DFT results

Within DFT (r2SCAN), CeB2C2 in P4/mbm is found to have a C 2p-band center vs. EF (occupied states) of -5.10 eV. Within r2SCAN+rVV10, C2H10As2N2O4 in C2/c is found to have an electron DOS mass mde of 2.1 m_0, a CB effective density of states at room temperature of 7.4e+19 cm⁻³, an energy separation to the next conduction band of 0.40 eV, a mh* of 2.3 m_0, a hole DOS effective mass of 2.7 m_0 and a hole effective density of states (Nv) at room temperature of 1.1e+20 cm⁻³.